We ran r²SCAN molecular dynamics on the F primary knock-on atom (PKA) in aluminium fluoride (α-AlF3 structure, bonded to 2 Al, 176-atom cell at 0 K, kicked about 3° off the line of one of its bonds, away from that neighbour, 29° from pointing at a bonded neighbour, 57° from the c axis, on a line that passes 0.8 Å from the F atom 5.0 Å ahead, one trajectory after a recoil of 39.1 eV) and found that its t(E_pot,max) is 59.5 fs, its recoil atom displacement at peak potential energy is 2.76 Å, its Al–Al distance of closest approach in the simulation cell is 2.67 Å, its shortest Al-F interatomic distance in the supercell during the trajectory is 1.16 Å and its F–F distance of closest approach in the simulation cell is 1.49 Å.